DFT results

[SevenNet-0 (machine-learned potential)] MgYScAu2 (I-4m2, tetragonal): heat of formation = -0.64 eV/atom
[DD-RSH-CAM+SOC] SnHg2MgTe4 (I-4, tetragonal): theoretical band-gap energy = 0.96 eV